DFT results

| Formula | Symmetry | Method | Remark | Heat of formation [eV atom⁻¹] |
|---|---|---|---|---|
| NbWTe4 | Cm | PBE+D3(BJ) | - | -0.25 |
| KLi3Nb4O12 | R3, no. 146 | DFT-LDA | doubtful: it includes the strain energy of another functional's geometry | -2.78 |